First-principles data

[SevenNet-0 (machine-learned potential)] trigonal C2Hf3N (P-3m1): Voigt–Reuss–Hill shear modulus = 132.2 GPa, Young's modulus (Voigt–Reuss–Hill average) = 338.4 GPa, elastic stiffness c11 = 426.4 GPa, elastic stiffness c12 = 165.4 GPa, elastic stiffness c13 = 177.7 GPa, elastic stiffness c33 = 413.5 GPa
[Stillinger-Weber (force field)] tetragonal Cd2Hg2Se3Te (P-4m2): Voigt–Reuss–Hill shear modulus = 21.84 GPa, Young's modulus (Voigt–Reuss–Hill average) = 57.05 GPa, elastic stiffness c11 = 77.72 GPa, elastic stiffness c12 = 29.09 GPa, elastic stiffness c13 = 38.44 GPa, elastic stiffness c33 = 74.08 GPa